Simulation summary

formula  space group  system  method  remark  result  lab value
AlB4P4Sb  I-4  -  DFT-PBEsol  -  n_∞ (orientational average) 3.299  -
GaNbO4  P2/c  -  DFT-PBEsol  -  n_∞ (orientational average) 2.344  -
tetragonal CaAl₂Se₄  I422  -  DFT-PBEsol  -  n_∞ (orientational average) 2.532; Δn (n_e − n_o) 0.209  -
tetragonal ordered Ba₀.₅Sr₀.₅Te  P4/mmm  pressure: 1 GPa  DFT-PBEsol  -  n_∞ (orientational average) 2.532  -
rhombohedral ordered Mg₀.₆Zn₀.₄O  R3̄m  -  DFT-PBEsol  -  n_∞ (orientational average) 1.960; Δn (n_e − n_o) -0.021  -
tetragonal ScAl₅N₆  P4̄m2  -  DFT-PBEsol  -  n_∞ (orientational average) 2.263; Δn (n_e − n_o) 0.010  -
rhombohedral CsIrS₂  R3m  -  DFT-PBEsol  -  n_∞ (orientational average) 3.092  -
LuSi2TaO8  I-4m2  -  DFT-PBEsol  -  n_∞ (orientational average) 2.052; Δn (n_e − n_o) 0.079  -
tetragonal MgGa₂GeN₄  I4̄2m  -  DFT-PBEsol  -  n_∞ (orientational average) 2.368; Δn (n_e − n_o) 0.035  -
rhombohedral NaSrTeI  R3m  -  DFT-PBEsol  -  n_∞ (orientational average) 2.152; Δn (n_e − n_o) -0.074  -
orthorhombic Na₂InGaH₄  Amm2  -  SOGGA11  doubtful  n_∞ (orientational average) 2.801  -
w-BAs  -  pressure: 8 GPa  DFT-PBEsol  -  n_∞ (orientational average) 3.091; Δn (n_e − n_o) 0.095  BAs (zincblende, F-43m) at ambient pressure: refractive index = 3.29 (298 K)
cubic Sr₃PBr₃  Pm3̄m  with the lattice vectors of Ca₃PBr₃  DFT-r2SCAN  doubtful: two programs disagree under PBEsol  n_∞ (orientational average) 2.176  -
trigonal Ba₃TiZr₂O₉  P3̄m1  -  DFT-PBEsol  -  n_∞ (orientational average) 2.327; Δn (n_e − n_o) -0.003  -
trigonal Sr₃Se₂Te  P3̄m1  -  DFT-PBEsol  -  n_∞ (orientational average) 2.400; Δn (n_e − n_o) -0.011  -
tetragonal CsKNa₂S₂  P4mm  -  DFT-PBEsol  -  n_∞ (orientational average) 1.954; Δn (n_e − n_o) 0.007  -